Calculated properties

Crystal, Symmetry, System, Functional, Magnetization M [μB/atom]
Fe3Co2, I4/mmm, "(0 0 1) slab, 7.0 Å thick film", DFT (PBEsol), 2.46